- Ca$_2$Au$_2$PSb (P3m1, #156), (11-20) surface, 6.7 Å film: DFT (PBEsol) IP 4.43 eV